We ran r2SCAN molecular dynamics on one impact of a neutral 25 eV H atom on structurally reorganized variant of NH2- and NH-bearing amorphous Si3N4 (normal incidence, impact parameters 1.12 Å to N (4.2 Å deep) and 0.41 Å to Si (5.2 Å deep), slab at 0 K, depth measured from the topmost host atom, positive inward) (remark: one trajectory, not a mean; a learned potential made the glass) and found that its slab kinetic energy at 0.1 fs is 0.00 eV, its slab kinetic energy at 1 fs is 0.00 eV, its slab kinetic energy at 2 fs is 0.00 eV, its slab kinetic energy at 2.9 fs is 0.00 eV, its slab kinetic energy at 3.8 fs is 0.00 eV and its slab kinetic energy at 4.7 fs is 0.00 eV. We ran r2SCAN molecular dynamics on one impact of a neutral 25 eV F atom on Cu(111) without adsorbates (perpendicular impact on a slab at 0 K, lateral offsets of 0.71 and 1.90 Å from two uppermost Cu atoms, depth positive below the highest host atom and negative above) (remark: one trajectory, not a mean) and found that its slab kinetic energy at 123.2 fs is 4.72 eV and its slab kinetic energy at 499.8 fs is 4.13 eV. When one impact of a neutral 15 eV Ar atom on bare p(2×2)-reconstructed Si0.5Ge0.5(100) surface with buckled dimers (impinging along the normal, 0.1 Å from the highest Si atom, its line 0.10 Å from an Si 0.9 Å down and 1.97 Å from an Ge 3.1 Å down, 0 K slab, depth counted downward from the host's highest atom, negative above it) is calculated with r2SCAN molecular dynamics (remark: one trajectory, not a mean), the slab kinetic energy at 1.3 fs is 0.00 eV, the slab kinetic energy at 8.9 fs is 0.00 eV, the slab kinetic energy at 16.6 fs is 0.00 eV, the slab kinetic energy at 24.6 fs is 0.07 eV, the slab kinetic energy at 34.1 fs is 3.20 eV and the slab kinetic energy at 36.2 fs is 5.21 eV. We ran r2SCAN molecular dynamics on one impact of a neutral 15 eV Ar atom on free monolayer of h-BN (at normal incidence, aimed 0.1 Å from the highest B, flight line 0.10 Å from B and 1.38 Å from N, both in the top level, 0 K slab, depth below the top host atom, with heights above it negative) (remark: one trajectory, not a mean) and found that its slab kinetic energy at 91.5 fs is 8.34 eV, its slab kinetic energy at 121.1 fs is 7.77 eV and its slab kinetic energy at 163 fs is 6.40 eV. We ran r2SCAN molecular dynamics on one impact of a neutral 25 eV Kr atom on (100)-oriented silicon with 10.2 × 10¹⁴ chlorine atoms/cm² added to its bare p(2×2) asymmetric-dimer surface (at normal incidence onto a 0 K slab, aimed 0.1 Å from the highest Si, flight line 1.85 Å from Cl (1.0 Å above the top) and 0.10 Å from Si (at the top), depth below the top host atom, heights above it negative) (remark: one trajectory, not a mean) and found that its slab kinetic energy at 665.1 fs is 5.12 eV and its slab kinetic energy at 749.1 fs is 5.19 eV. We ran r2SCAN molecular dynamics on one impact of a neutral 25 eV Ar atom on GaN (0001) bearing three Cl atoms for each four Ga atoms of the top layer (incident normal to the surface, aimed at a point 0.1 Å from the highest Ga atom, on a line 1.78 Å from Cl 1.8 Å above the top and 1.85 Å from Cl 1.8 Å above the top, slab at 0 K, depths below the host's highest atom, with negative values above it) (remark: the total energy wasn't well conserved; one trajectory, not a mean) and found that its slab kinetic energy at 380.3 fs is 5.86 eV and its slab kinetic energy at 506.6 fs is 6.19 eV. We ran r2SCAN molecular dynamics on one impact of a neutral 50 eV Ar atom on Mo(110) with 0.5 ML O in threefold hollows, (2×1) (incident at 30° from the normal, on a line that passes 0.18 Å from Mo at the top and 1.82 Å from O 1.1 Å above the top, slab at 0 K, depths below the host's highest atom, negative above it) (remark: one trajectory, not a mean) and found that its slab kinetic energy at 113.6 fs is 9.25 eV and its slab kinetic energy at 533.6 fs is 5.76 eV. When one impact of a neutral 50 eV Ar atom on AlN(0001), with NH2 on three in four of the top Al atoms and NH3 on the rest (incident along the normal, on a line that passes 0.88 Å from H 0.5 Å above the top and 0.77 Å from H 0.3 Å above the top, slab at 0 K, depths below the host's highest atom, negative above it) is calculated with r2SCAN molecular dynamics (remark: one trajectory, not a mean), the slab kinetic energy at 0.8 fs is 0.00 eV, the slab kinetic energy at 5 fs is 0.00 eV, the slab kinetic energy at 9.2 fs is 0.11 eV, the slab kinetic energy at 13.5 fs is 3.27 eV, the slab kinetic energy at 14.4 fs is 5.13 eV and the slab kinetic energy at 19.3 fs is 12.22 eV.